DFT results

## (100)-oriented Si0.5Ge0.5 with every surface dimer passivated as Si–OH and Ge–H, on alternate sides of the dimer row, etch step (*Ge)(*GeH)(*Si)Si(OH) + HF(g) → (*Ge)(*GeH)(*Si)SiF + H2O(g) (HF replacing OH), initial d(Si–O) = 1.66 Å, d(Si–Si) = 2.36 Å, d(Si–Ge) = 2.40 and 2.47 Å at the reacting Si, 1.66 Å bond cleaved, 1.22 nm² supercell
r²SCAN+rVV10 results
remark: one random arrangement of the alloy
Si-F distance at the transition state (a bond that the reaction forms): 2.06 Å
O-H distance at the transition state (a bond that the reaction forms): 1.08 Å
scissile F–H bond length in the transition structure: 1.32 Å
scissile Si–O bond length in the transition structure: 1.86 Å
lower bound on the imaginary frequency of the transition state: 445 cm-1

## C on Cl's site in free-standing monolayer BiOCl
DFT-HSE06 results
remark: the same atoms are lower as another defect; not checked against measurements
formation energy when neutral (from graphite and Cl2 gas): 7.55 eV

## platinum incorporated at one Si lattice site 4.4 Å beneath the Si-terminated (112) surface of MoSi2 (tetragonal)
r²SCAN+rVV10 on rescaled rev-vdW-DF2 geometries results
remark: the same calculation in rev-vdW-DF2 missed its lab check on pure metals
substitutional formation energy E_form (Pt supplied by solid platinum, Si removed to solid silicon): 2.36 eV

## gas-phase dissociation SbH2(tBu)⁺ → SbH(tBu) + H⁺
ωB97M-V//ωB97X-D3(BJ) results
remark: not checked against measurements
fragmentation energy at 0 K: 8.07 eV

## non-crystalline In–Ga–Zn oxide with [In]:[Ga]:[Zn] = 3:1:1, O atom (bonded to 3 In and 1 Ga at 1.94 to 2.30 Å), melt-quench model no. 2, without defects
DFT-r2SCAN results
remark: such values missed their lab check; a learned potential made the glass
C_Q (e²qQ/h) of ¹⁷O: 2.14 MHz
electric field gradient asymmetry parameter: 0.81

## β-Si3N4(0001) slab terminated by 6.0 NH2 and 6.0 NH per square nanometer of surface, Hf atom (in C6H16HfN2; bonded to 2 N, and to 3 N of the surface) of the adsorbed product of the step N-H* + N-Hf(NEtMe)3* → (N)2Hf(NEtMe)2* + HNEtMe (earlier: Hf(NEtMe)4 binds at N-H and loses NEtMe as HNEtMe), θ = 0.67 nm⁻²
r²SCAN ΔSCF on r²SCAN+rVV10 geometries results
remark: not checked against measurements; the product may have lower forms; less sure for a transition metal in a compound
Hf 4f7/2 core-level shift (CLS) referenced to Hf coordinated by 4 N in the free Hf(NEtMe)4 molecule: -0.90 eV
initial-state part of the Hf 4f7/2 shift (relative to Hf bonded to 4 N in gaseous Hf(NEtMe)4): -0.07 eV
final-state (screening) part of the Hf 4f7/2 shift (relative to Hf bonded to 4 N in gaseous Hf(NEtMe)4): -0.83 eV

## silicon nitride wet-etch step in which aqueous HF with HCl breaks the Si-N bond of the model cluster Si(NH2)2(OH)-NHSiH3, 3 extra explicit H2O, [preassociated etchant] = 1 M, associative mechanism
ωB97M-V/C-PCM//B3LYP-D4 results
remark: this method missed its lab check; probably overstates the barrier, as another protonated group would leave first; ωB97M-V's Si-N barriers are far below those from measured etch rates
ΔG‡ at 25 °C (maximum rise in G from the reactants or any prior minimum): 42.2 kJ mol⁻¹
log10 of the pseudo-first-order Eyring rate constant per bond in s⁻¹ at 25 °C and 1 mol/L preassociated etchant: 5.4

## melt-quenched amorphous InGaZnO4 (quench rate 3 K/ps), O atom (neighbours Ga at 1.80 Å (which has 3 O), Ga at 1.87 Å (4 O), In at 2.37 Å (5 O); 2.24 Å from the defect) at an O vacancy (charge +1; the missing O was bonded to 2 In, 1 Ga and 1 Zn; nearest metals Ga at 1.6 Å, Zn at 2.0 Å, In at 2.1 Å, In at 2.5 Å and Zn at 3.3 Å)
DFT-r2SCAN results
remark: not checked against measurements; a learned potential made the glass; this form is never the stable one in HSE06
oxygen-17 isotropic hyperfine coupling (HFC): -37.0 MHz
¹⁷O hyperfine coupling Axx (smallest-magnitude principal value): -24.7 MHz
¹⁷O hyperfine coupling Ayy (intermediate-magnitude principal value): -25.1 MHz
largest-magnitude ¹⁷O A-tensor principal component: -61.0 MHz

## the reaction MoO(C2H5)Cl3* → MoO(C2H4)Cl3* + H* on Mo(110)
harmonic transition-state theory on rev-vdW-DF2 results
remark: this method missed its lab check on barriers; only an estimate, as no saddle converged
base-10 logarithm of the forward reaction rate constant in s⁻¹ at 200 °C: 13.0
base-10 logarithm of the forward reaction rate constant in s⁻¹ at 300 °C: 13.1
base-10 logarithm of the forward reaction rate constant in s⁻¹ at 400 °C: 13.1
log10 of the backward rate constant in site⁻¹ s⁻¹ at 300 °C and unit coverages: 4.8

## gas-phase dissociative electron attachment e⁻ + BHMeCl → BHCl⁻ + CH3
r²SCAN-D4//ωB97X-D3(BJ) results
remark: not checked against measurements
Eth (thermochemical, 0 K): 3.75 eV

## gas-phase dissociative ionization e⁻ + SiH2(NMe2) → SiH(NMe2)⁺ + H + 2 e⁻
PBE0-D3(BJ)//ωB97X-D3(BJ) results
remark: not checked against measurements
Eth (thermochemical, 0 K): 10.14 eV

## the reaction Ru(tmm)(CO)3* → Ru(CO)3* + tmm* on Ru(0001) precovered with 5.0 O per nm², 1.59 nm² cell, tmm: trimethylenemethane
optB88-vdW//rev-vdW-DF2 results
remark: the same calculation in rev-vdW-DF2 missed its lab check on clean surfaces' barriers; DFT didn't follow the whole path
activation energy (Ea) relative to the adsorbed reactant state: 0.66 eV
ETS relative to the gas-phase reactant: -1.72 eV

## the reaction SiCH3* → CH3* + Si* on Si-terminated PtSi(011) (axes b < a < c)
optB88-vdW//rev-vdW-DF2 results
remark: not checked against measurements
reaction energy relative to isolated adsorbed species, without coadsorbate interactions: -0.29 eV

## first intermediate in the aqueous cleavage of the Ge-O bond of GeCl2(OH)-OGeH3 (a cluster model of GeO2) by F⁻, 3 further explicit waters, etchant at 1 mol/L, associative path; at this point: adduct
B3LYP-D4/C-PCM results
d(Ge–O) for the bond to the leaving group: 1.784 Å
interatomic distance between Ge and F in the new bond: 1.870 Å
angle of the new bond relative to the bond to the leaving group: 91 degrees

## oxygen vacancy with incorporated hydrogen near the interface between amorphous HfO2 and the amorphous In2O3 beneath it, a-In2O3 side of interface 1, d = 6.5 Å
DFT-HSE06 results
remark: one site in one model
total spin moment in charge state +1: 0.00 μB
closest-neighbor bond length of the H atom, to In, charge state +1: 2.011 Å
Q(H) from IAO analysis, charge state +1: -0.22 e

## 5-layer stack of BN in Ab Bc Ab Bc Cb stacking, registry given bottom first, anions in caps
rev-vdW-DF2 with spin-orbit coupling results
remark: not checked against measurements
conduction band edge at M with respect to the vacuum level above the slab: -1.725 eV
fraction of the CBM probability density in layer 1 from the bottom: 0.00 %
fraction of the CBM probability density in layer 2 from the bottom: 7 %
fraction of the CBM probability density in layer 3 from the bottom: 20 %
fraction of the CBM probability density in layer 4 from the bottom: 45 %
fraction of the CBM probability density in layer 5 from the bottom: 28 %

## gaseous Ni(CO)3(thf), name: tricarbonyl(tetrahydrofuran)nickel
ωB97M-V//ωB97X-D3(BJ) results
C 2p contribution to the orbital occupied by the extra electron in the fragmented anion: 64 %
O 2p contribution to the orbital occupied by the extra electron in the fragmented anion: 24 %
fraction of the fragmented anion's excess-electron orbital lying outside the occupied free-atom shells: 12 %
RMS orbital radius r_rms of the additional electron in the fragmented negative ion: 2.3 Å

## reactant complex of the gas-phase reaction Al(CH3CH(CH3)O)(CH3)2 + Si(O)(OSiH3)3 → Al(CH3CH(CH2)O)(CH3)2 + Si(OH)(OSiH3)3, doublet; second reactant: a molecular model of a non-bridging oxygen, which is an Si-O radical; surface modeled: silica
ωB97X-D3(BJ) results
relative entropy at 298 K and 1 bar (vs. separated reactants): -230.9 J/(mol K)
additional inter-reactant Al–O bond distance: 1.72 Å
Al–O Mayer BO (additional inter-reactant bond): 1.02
Hirshfeld fragment charge (first reactant): 0.35 e
excess of spin-up over spin-down electrons on the first reactant's atoms: 0.98

## gaseous IrF(CO), name: carbonylfluoroiridium
CCSD(T)//ωB97X-D3(BJ) results
remark: not checked against measurements
vertical IP: 10.19 eV
adiabatic ionization energy: 9.74 eV
electron affinity at the fixed neutral geometry: 3.03 eV
adiabatic electron affinity EA_ad: 3.20 eV
anion VDE: 3.33 eV

## the gas-phase oxidative addition W(CO)5 + Si2H6 → W(SiH3)2(CO)5
transition-state theory with Eckart tunneling on PW6B95-D3(BJ)//ωB97X-D3(BJ) (ωB97X-V for some structures) results
remark: the same calculation in ωB97M-V missed its lab check on rates; overstated, as the saddle lies below the reactants; may be far slower at low pressure
common logarithm of the high-pressure limiting rate coefficient in cm³ molecule⁻¹ s⁻¹ at 100 °C: -10.8
common logarithm of the high-pressure limiting rate coefficient in cm³ molecule⁻¹ s⁻¹ at 200 °C: -11.5
common logarithm of the high-pressure limiting rate coefficient in cm³ molecule⁻¹ s⁻¹ at 300 °C: -11.9
common logarithm of the high-pressure limiting rate coefficient in cm³ molecule⁻¹ s⁻¹ at 400 °C: -12.2

## short-circuited Ru(0001)/Pca2_1-Hf0.5Zr0.5O2(111)/Ru(0001) heterostructure, 6 cation planes thick, ordered alloy, hcp Ru strained to fit the film, abrupt single-domain model, polarization counted from cubic fluorite, with 1 O removed for each outermost cation at its top interface, polarized away from the top interface
r²SCAN+rVV10 results
remark: not checked against measurements; includes any change in the interface's reconstruction
uncorrected oxygen removal energy at the stoichiometric interface with respect to O2 at 0 K: 4.24 eV per O removed

## [FeF3(OH)(H2O)2]²⁻ dissolved in water, OC-6 geometry, quintet
B3LYP-D4/C-PCM with 12 explicit outer waters results
average iron–fluorine bond length: 2.112 Å
average iron–hydroxide bond distance: 2.034 Å
mean iron–oxygen distance for inner-sphere water ligands: 2.325 Å
number of solute–outer water hydrogen bonds with the solute as donor: 4
number of H-bonds accepted by the solute from the outer waters: 10

## gas-phase dissociative electron attachment e⁻ + ReO(OMe) → ReO + OCH3⁻
ωB97M-V//ωB97X-D3(BJ) results
remark: not checked against measurements; a ground state's spin is unsure; lacks the spin-orbit correction
Eth (thermochemical, 0 K): 3.16 eV

## gaseous Mo(MeCp)(CO)2⁺, triplet, cation of: dicarbonyl(methylcyclopentadienyl)molybdenum
B2GP-PLYP-D3(BJ)//ωB97X-D3(BJ) results
remark: the singlet is spin-contaminated, so the true gap may differ much; a ground state's spin is unsure
E(singlet) − E(triplet): 0.00 eV